First-principles data

## monoclinic Au4Cu3Mg2 (C2/m)
r²SCAN results
mean imaginary dielectric constant ε₂ due to interband transitions at wavelengths of 800 to 2500 nm: 43

## tetragonal PtRu4Sc5 (P4/mmm)
r²SCAN results
mean imaginary dielectric constant ε₂ due to interband transitions at wavelengths of 800 to 2500 nm: 18